With r²SCAN on r²SCAN+rVV10 geometries, we obtain for a surface Zn atom (bonded to 3 O; 1.3 Å below the adsorbate-free surface's top heavy atom) beside reacted AlEt3 (split into C4H10Al (on O) and C2H5 (on Zn)) on hydroxyl-covered wurtzite-type ZnO(0001) bearing 5.6 bridge-bonded OH groups per square nanometer (0.92 nm⁻² coverage) (remark: the slab has an unscreened polarization field; other products may be lower) a Bader charge of Zn (ground state) of 1.24 e and a Bader charge of Zn (with the core hole, counting its charge) of 1.79 e.